1. tetragonal platinum manganese (001)/orthorhombic Bi2TeO5(100): r²SCAN+rVV10 shortest distance across the interface 2.00 angstrom, interface dipole (ID) -0.108 eV